Calculated properties

- Nb3MoS8 (R3m), +3% biaxial strain in the (0001) plane: SOGGA11 average DOS within approximately ±0.4 eV of the Fermi level 0.703 states/eV per atom
- PdRhCo3 (Cmmm): BEEF-vdW average DOS within approximately ±0.4 eV of the Fermi level 1.221 states/eV per atom, near-E_F spin polarization -45.19 %, largest local magnetic moment (spin contribution) 1.827 μ_B
- tetragonal CrRh2Sn (#139), uniaxial strain ε = +1% along [110]: TM average DOS within approximately ±0.4 eV of the Fermi level 0.543 states/eV per atom, largest local magnetic moment (spin contribution) 2.876 μ_B
- TaNb2Au6In3 (Cmmm): HSE06 average DOS within approximately ±0.4 eV of the Fermi level 0.347 states/eV per atom
- monoclinic YRh (#11): PBEsol average DOS within approximately ±0.4 eV of the Fermi level 0.464 states/eV per atom, highest zone-center phonon frequency of the computed cell 182.3 cm^-1
- tetragonal Sc2BiSbSe2 (#99): rev-vdW-DF2 average DOS within approximately ±0.4 eV of the Fermi level 0.490 states/eV per atom
- tetragonal TaCu3 (#123), at the lattice parameters of FeCu3: r2SCAN average DOS within approximately ±0.4 eV of the Fermi level 1.196 states/eV per atom, highest zone-center phonon frequency of the computed cell 254.6 cm^-1
- triclinic Mo4Ag (#2): PBEsol average DOS within approximately ±0.4 eV of the Fermi level 0.905 states/eV per atom
- orthorhombic MnB2 (#65): r2SCAN (remark: not the ground state) average DOS within approximately ±0.4 eV of the Fermi level 0.406 states/eV per atom, near-E_F spin polarization 43.91 %, largest local magnetic moment (spin contribution) 2.916 μ_B [measured: MnB2 (P6/mmm): ordered moment 2.6 μB (for Mn, 77 K)]
- rhombohedral Hf3STe5 (#146): LDA average DOS within approximately ±0.4 eV of the Fermi level 0.241 states/eV per atom
- monoclinic Ti2TaNbCu8 (#12), (010)-plane biaxial strain: +1%: HSE06 average DOS within approximately ±0.4 eV of the Fermi level 0.329 states/eV per atom, total energy per atom referenced to zero strain 2.745 meV per atom, mean biaxial stress (tension positive) 3.224 GPa
- orthorhombic Ca3Cu2O5 (#71): MS1 average DOS within approximately ±0.4 eV of the Fermi level 0.190 states/eV per atom
- tetragonal MnRu3Sn8 (#89): PBEsol average DOS within approximately ±0.4 eV of the Fermi level 0.640 states/eV per atom, near-E_F spin polarization -16.86 %, highest zone-center phonon frequency of the computed cell 251.6 cm^-1, largest local magnetic moment (spin contribution) 3.018 μ_B
- orthorhombic Sc4Ag4AlIn3 (#44): r2SCAN average DOS within approximately ±0.4 eV of the Fermi level 0.645 states/eV per atom, highest zone-center phonon frequency of the computed cell 281.0 cm^-1, mixing energy relative to ScAgIn and ScAgAl in the P-6m2 structure 3.062 meV per atom
- orthorhombic Ba2MgInAl6 (#21): r2SCAN average DOS within approximately ±0.4 eV of the Fermi level 0.259 states/eV per atom, highest zone-center phonon frequency of the computed cell 326.5 cm^-1, mixing energy relative to BaMgAl3 and BaInAl3 in the I-4m2 structure -8.139 meV per atom
- Cu4SnPbS6 (Cm): PBEsol average DOS within approximately ±0.4 eV of the Fermi level 0.395 states/eV per atom, modulus of rigidity (Hill average) 22.63 GPa, VRH-averaged elastic modulus E 61.60 GPa, Poisson's ratio (Voigt–Reuss–Hill average) 0.361, longitudinal acoustic velocity (polycrystalline average) 4.416 km s⁻¹, polycrystalline transverse sound velocity 2.061 km s⁻¹
- Hf5Ta3V4 (I4mm): LAK average DOS within approximately ±0.4 eV of the Fermi level 1.171 states/eV per atom
- monoclinic TaNbW8Mo2 (#8): LDA average DOS within approximately ±0.4 eV of the Fermi level 0.449 states/eV per atom
- Ti2AlN (R3m): r2SCAN+D3(BJ) average DOS within approximately ±0.4 eV of the Fermi level 0.422 states/eV per atom
- monoclinic Zr6C3N2 (#12): PBEsol average DOS within approximately ±0.4 eV of the Fermi level 0.305 states/eV per atom, modulus of rigidity (Hill average) 146.8 GPa, VRH-averaged elastic modulus E 356.7 GPa, Poisson's ratio (Voigt–Reuss–Hill average) 0.215, longitudinal acoustic velocity (polycrystalline average) 7.700 km s⁻¹, polycrystalline transverse sound velocity 4.638 km s⁻¹
- orthorhombic Y2Ag3Pt3P2 (#42): PBEsol average DOS within approximately ±0.4 eV of the Fermi level 0.406 states/eV per atom, modulus of rigidity (Hill average) 49.77 GPa, VRH-averaged elastic modulus E 132.1 GPa, highest zone-center phonon frequency of the computed cell 377.4 cm^-1, mixing energy relative to YPt3P and YAg3P in the P4mm structure 77.94 meV per atom, Poisson's ratio (Voigt–Reuss–Hill average) 0.328
- orthorhombic BaAg2VS4 (#23): r2SCAN average DOS within approximately ±0.4 eV of the Fermi level 0.258 states/eV per atom, near-E_F spin polarization 91.68 %, largest local magnetic moment (spin contribution) 1.026 μ_B
- Hf2Nb3Mo (Cmmm): r2SCAN+D3(BJ)-ATM average DOS within approximately ±0.4 eV of the Fermi level 1.071 states/eV per atom, mixing energy relative to Hf5Mo and Nb5Mo in the Cmmm structure 50.07 meV per atom
- tetragonal AgAl4Si (#141): PBEsol average DOS within approximately ±0.4 eV of the Fermi level 0.319 states/eV per atom
- tetragonal CaCo2Si2 (#139): PBEsol average DOS within approximately ±0.4 eV of the Fermi level 0.500 states/eV per atom, highest zone-center phonon frequency of the computed cell 403.5 cm^-1
- SrNbO2 (C2/m), on the lattice of SrVO2: r2SCAN average DOS within approximately ±0.4 eV of the Fermi level 0.538 states/eV per atom
- SrSi2 (P63/mmc): r2SCAN average DOS within approximately ±0.4 eV of the Fermi level 0.264 states/eV per atom, direction-averaged Drude plasma frequency 4.162 eV, ħω_p,ab 4.334 eV, Drude plasma energy ħω_p along the c axis 3.796 eV, bulk resistivity × MFP, directional mean 22.62 10⁻¹⁶ Ω m², basal-plane resistivity scaling figure of merit (ρ_0λ) 21.23 10⁻¹⁶ Ω m²
- orthorhombic Cu3MoN4 (#31): r2SCAN+rVV10 average DOS within approximately ±0.4 eV of the Fermi level 0.685 states/eV per atom
- tetragonal NiPdAu2Sb8 (#139): HSEsol average DOS within approximately ±0.4 eV of the Fermi level 0.360 states/eV per atom
- tetragonal ZrGa2Al3 (#115): rSCAN average DOS within approximately ±0.4 eV of the Fermi level 0.366 states/eV per atom
- monoclinic La3P2Se (#12): HSE06 average DOS within approximately ±0.4 eV of the Fermi level 0.233 states/eV per atom
- monoclinic Ca2HfZrP4 (#10): PBEsol average DOS within approximately ±0.4 eV of the Fermi level 0.172 states/eV per atom, modulus of rigidity (Hill average) 57.25 GPa, VRH-averaged elastic modulus E 141.0 GPa, highest zone-center phonon frequency of the computed cell 330.4 cm^-1, Poisson's ratio (Voigt–Reuss–Hill average) 0.232, longitudinal acoustic velocity (polycrystalline average) 5.819 km s⁻¹